Simulation summary

formula	space group	method	result
Sn2InZn2	P4/mbm, no. 127	r²SCAN	width of hyperbolic range 0.00 eV; mean interband ε2 from 800 to 2500 nm 108
CeBr2Cl	P2_1/m, no. 11	HSE06	calculated least direct gap 4.45 eV
Na3PaPu2Se6	C2/m	r2SCAN+rVV10	net magnetic moment 1.00 μB per atom
Al6Ga8Zn	P-3, no. 147	r²SCAN	nearest neighbours (Ga–Al) 2.62 Å; nearest neighbours (Zn–Al) 2.63 Å